Simulation summary

gaseous SbFCl2, name: dichlorofluoroantimony | r²SCAN-D4//ωB97X-D3(BJ) (remark: not checked against measurements) | vertical ionisation energy (VIE): 10.77 eV | adiabatic ionization energy (AIE): 10.57 eV | EA_v: 0.41 eV | electron affinity E(optimized neutral) − E(optimized anion): 1.77 eV | vertical detachment energy (VDE) of the anion: 3.40 eV
gaseous HNO, name: nitroxyl | B2GP-PLYP-D3(BJ)//ωB97X-D3(BJ) (remark: not checked against measurements) | vertical ionisation energy (VIE): 10.48 eV | adiabatic ionization energy (AIE): 10.01 eV | electron affinity E(optimized neutral) − E(optimized anion): 0.42 eV | vertical detachment energy (VDE) of the anion: 0.74 eV
gaseous SiCl3(OMe), name: trichloro(methoxy)silane | CCSD(T)//ωB97X-D3(BJ) (remark: not checked against measurements) | vertical ionisation energy (VIE): 11.60 eV | adiabatic ionization energy (AIE): 10.81 eV | electron affinity E(optimized neutral) − E(optimized anion): 0.25 eV | vertical detachment energy (VDE) of the anion: 2.47 eV
gaseous CF3CH2, name: 2,2,2-trifluoroethyl radical | B2GP-PLYP-D3(BJ)//ωB97X-D3(BJ) (remark: not checked against measurements) | vertical ionisation energy (VIE): 10.73 eV | ionization energy (adiabatic, cation rearranged): 8.99 eV | EA_v: 0.91 eV | vertical detachment energy (VDE) of the anion: 1.99 eV
gaseous BCl(OEt), name: chloro(ethoxo)boron | B2GP-PLYP-D3(BJ)//ωB97X-D3(BJ) (remark: not checked against measurements) | vertical ionisation energy (VIE): 8.17 eV | adiabatic ionization energy (AIE): 6.34 eV | EA_v: 0.31 eV | adiabatic electron affinity (AEA) with the anion as a loose complex of fragments: 1.06 eV | vertical photodetachment energy of the anion (loosely associated fragments): 4.27 eV
gaseous TaOF, name: fluorooxotantalum | r²SCAN-D4//ωB97X-D3(BJ) (remark: not checked against measurements) | vertical ionisation energy (VIE): 8.21 eV | adiabatic ionization energy (AIE): 8.09 eV | EA_v: 1.40 eV | electron affinity E(optimized neutral) − E(optimized anion): 1.56 eV
gaseous SnMe3(NH2), name: amidotrimethyltin | CCSD(T)//ωB97X-D3(BJ) (remark: not checked against measurements) | vertical ionisation energy (VIE): 8.92 eV | adiabatic ionization energy (AIE): 8.23 eV
gaseous LaOBr, name: bromooxolanthanum | ωB97M-V//ωB97X-D3(BJ) (remark: not checked against measurements) | vertical ionisation energy (VIE): 9.08 eV | adiabatic ionization energy (AIE): 8.93 eV | EA_v: 0.91 eV | electron affinity E(optimized neutral) − E(optimized anion): 0.94 eV | vertical detachment energy (VDE) of the anion: 1.03 eV